Calculated properties

With PET-OMat-S (machine-learned potential), we obtain for B4Ni6PdPt (space group No. 38) an energy of formation of -0.19 eV/atom.
With DFT-HSE06, we obtain for HfLiAu3Hg (space group Cm) an energy of formation of -0.33 eV/atom.